Simulation summary

trigonal SnAlBaH in P3m1
functional: HSE06
volume per atom: 24.3 A^3/atom

monoclinic Fr6H2Br3F in Cm
functional: HSE06
volume per atom: 43.0 A^3/atom

orthorhombic Zn4RhIrCa2 in Amm2
functional: r2SCAN+SOC
ΔEf: -0.41 eV atom⁻¹

β1-Cu3Al in Fm-3m, Zr substituting for Cu (next to 8 Cu), 1 in 24
functional: r²SCAN
cell length a: 5.859 Å
mean distance between the dopant and its 8 nearest neighbours: 2.637 Å
atomic volume change ΔΩ/Ω0: 3.959 %

cubic Pt3Co in Pm-3m, lithium dopant on a platinum site, 1 in 24
functional: PBEsol
electronic DOS in a window of about ±0.4 eV centered on the Fermi energy: 1.272 states/eV per atom
spin polarization ratio near the Fermi energy: -45.12 %
total spin moment per cell: 21.2 μB
largest local spin magnetic moment μ_spin: 1.902 μB

monoclinic Sn2Ge3Si7 in Pm, carbon dopant on a germanium site (site 2 of 3), 1 in 6
functional: BEEF-vdW
remark: doubtful: it includes the strain energy of another functional's geometry
substitutional energy: 1.93 eV

orthorhombic NiPd2CoFe2Mn2 in Fmmm
functional: LDA
total magnetic moment per atom: 1.74 μB/atom

La4Te7 in Cmm2, Se substituting for Te (5-fold site), 1 in 21
functional: BEEF-vdW
electronic DOS in a window of about ±0.4 eV centered on the Fermi energy: 0.190 states/eV per atom